Simulation summary

According to a tunnelling model on HSE06+SOC, P_Si in the film at the a-Ti$_{0.50}$Si$_{0.50}$/Si interface (sample 8, site 2, neighbors: 2 Ti, 4 Si) has a log10 of the contact resistivity in Ω cm² of -9.11.
According to a tunnelling model on HSE06+SOC, substitutional S on Si site 2 of plane 3, with 4 Si nearest neighbors, in sample 21 of an amorphous Ti$_{0.50}$Si$_{0.50}$ contact to Si has a log10 of the contact resistivity in Ω cm² of -9.40.